First-principles data

formula, symmetry, functional, result
La4S2TeSeH4, "C2/m, monoclinic", GGA-PBEsol, mean high-frequency relative permittivity 8.571; zero-frequency electronic refractive index (directional average) 2.928
SrScGa, P4/nmm, HSEsol, calculated band gap E_g 0.2 eV